{"formula": "Sr2MgUO6", "sg": "P21/c", "xc": "HSE", "electron complexity factor (HSE06)": 0.0, "minimum vertical separation between the two lowest conduction bands near the CBM (HSE06) [eV]": 0.00, "assured n-type complexity factor calculated with the HSE06 hybrid functional": 0.0, "assured electron density-of-states effective mass (HSE06) [m₀]": 14.79, "minimum vertical separation between the two lowest conduction bands near the CBM (HSE06, up to 5 eV) [eV]": 0.00}
{"formula": "Sn2ZrO6", "sg": "P42/mnm", "xc": "HSE", "electron complexity factor (HSE06)": 1, "HSE06 electron effective mass along the lightest direction [m₀]": 0.34, "me* (HSE06, heaviest direction) [m₀]": 0.38, "minimum vertical separation between the two lowest conduction bands near the CBM (HSE06) [eV]": 0.44, "assured n-type complexity factor calculated with the HSE06 hybrid functional": 1, "assured electron density-of-states effective mass (HSE06) [m₀]": 0.36}
{"formula": "ordered In1.75Ga0.25O3", "sg": "C2/c", "xc": "HSE", "electron complexity factor (HSE06)": 1, "HSE06 electron effective mass along the lightest direction [m₀]": 0.23, "me* (HSE06, heaviest direction) [m₀]": 0.23, "assured n-type complexity factor calculated with the HSE06 hybrid functional": 1, "assured electron density-of-states effective mass (HSE06) [m₀]": 0.23, "minimum vertical separation between the two lowest conduction bands near the CBM (HSE06, up to 5 eV) [eV]": 4.11}
{"formula": "Ga4Ba3O9", "sg": "P-1", "xc": "HSE", "electron complexity factor (HSE06)": 1, "HSE06 electron effective mass along the lightest direction [m₀]": 0.37, "me* (HSE06, heaviest direction) [m₀]": 0.41, "minimum vertical separation between the two lowest conduction bands near the CBM (HSE06) [eV]": 1.65, "assured n-type complexity factor calculated with the HSE06 hybrid functional": 1, "assured electron density-of-states effective mass (HSE06) [m₀]": 0.39}
{"formula": "In6MoO12", "sg": "R-3", "xc": "HSE", "electron complexity factor (HSE06)": 2.1, "HSE06 electron effective mass along the lightest direction [m₀]": 3.29, "me* (HSE06, heaviest direction) [m₀]": 4.99, "minimum vertical separation between the two lowest conduction bands near the CBM (HSE06) [eV]": 0.07, "assured n-type complexity factor calculated with the HSE06 hybrid functional": 1.1, "assured electron density-of-states effective mass (HSE06) [m₀]": 3.87}
{"formula": "SrAl4O7 (strontium dialuminate)", "sg": "C2/c", "xc": "HSE", "electron complexity factor (HSE06)": 1, "HSE06 electron effective mass along the lightest direction [m₀]": 0.42, "me* (HSE06, heaviest direction) [m₀]": 0.45, "minimum vertical separation between the two lowest conduction bands near the CBM (HSE06) [eV]": 2.46, "assured n-type complexity factor calculated with the HSE06 hybrid functional": 1, "assured electron density-of-states effective mass (HSE06) [m₀]": 0.43}
{"formula": "α-PbAlO4B", "xc": "HSE", "electron complexity factor (HSE06)": 5, "HSE06 electron effective mass along the lightest direction [m₀]": 0.62, "me* (HSE06, heaviest direction) [m₀]": 2.10, "minimum vertical separation between the two lowest conduction bands near the CBM (HSE06) [eV]": 0.33, "assured n-type complexity factor calculated with the HSE06 hybrid functional": 5, "assured electron density-of-states effective mass (HSE06) [m₀]": 3.22}
{"formula": "wurtzite-derived MoZn3N4", "xc": "HSE", "electron complexity factor (HSE06)": 2.5, "HSE06 electron effective mass along the lightest direction [m₀]": 1.49, "me* (HSE06, heaviest direction) [m₀]": 2.58, "minimum vertical separation between the two lowest conduction bands near the CBM (HSE06) [eV]": 0.01, "assured n-type complexity factor calculated with the HSE06 hybrid functional": 1.6, "assured electron density-of-states effective mass (HSE06) [m₀]": 2.55}